First-principles data

We ran DD-RSH-CAM on ScInS3 (space group P21/m) (+1.5% uniaxial strain along [010], other dimensions held) and found that its theoretical band gap is 3.40 eV.